Computed values

[r²SCAN+rVV10] short-circuited MoN/wz-Zn0.67Mg0.33O/MoN heterostructure (N-terminated electrodes, all layers (0001)-oriented), 8 cation planes thick, ordered alloy with zigzag chains of the rarer cation, NiAs-type MoN strained to fit the film, abrupt single-domain model, at the interface that the polarization points toward (remark: not checked against measurements; an electrode reconstructed): 2D density of Zn(film)···N(electrode) close contacts = 7.3 per nm², shortest contact distance between film Zn and electrode N atoms = 2.09 angstrom, average Zn(film)–N(electrode) contact distance = 2.10 angstrom, 2D density of Mg(film)···N(electrode) close contacts = 7.3 per nm², shortest contact distance between film Mg and electrode N atoms = 2.27 angstrom, average Mg(film)–N(electrode) contact distance = 2.27 angstrom